First-principles data

Crystal	Theory	Shortest bond from adsorbate F to surface Mo [Å]	F-H bond length within the adsorbate [Å]
HF on Mo(110)	rev-vdW-DF2	2.44	0.97